r2SCAN+rVV10 run on NiMg in Pm-3m, No. 221, (110) surface, 8.5 Å slab (remark: doubtful: it includes the strain energy of another functional's geometry) finished: E_surf = 1.50 J m⁻²